We ran MACE-MPA-0 (machine-learned potential) on Zn5Se2Te3 (space group Imm2) and found that its atomic volume is 27.3 A^3/atom.